Calculated properties

Within HSE06 on r2SCAN geometries, a Ga atom (bonded to 4 O; 3.05 Å from the defect) at interstitial H (charge -1; as H on metal; nearest metals Ga at 1.8 Å, In at 2.0 Å, Ga at 2.9 Å, In at 2.9 Å and In at 3.0 Å) in amorphous InGaZnO4 (remark: such values missed their lab check; a learned potential made the glass; usually not the lowest form at this charge) is found to have a ⁷¹Ga NMR quadrupolar coupling parameter C_Q of 23.2 MHz.

Within LAK on r2SCAN geometries, a Ga atom (bonded to 5 O; to 4 O without the defect; 3.53 Å from the defect) at an O vacancy (charge +2; the missing O was bonded to 3 Ga; nearest metals Ga at 2.6 Å, Ga at 2.8 Å, Ga at 2.8 Å, Ga at 3.0 Å and Ga at 3.2 Å) in a-Ga₂O₃ (remark: such values missed their lab check; a learned potential made the glass) is found to have a ⁷¹Ga NMR quadrupolar coupling parameter C_Q of 14.5 MHz.